{"compound": "ordered Sn0.125Ge0.125Si0.75", "space_group": "Cm, No. 8", "method": "r2SCAN0", "average volume per atom [Å³ per atom]": 21.7}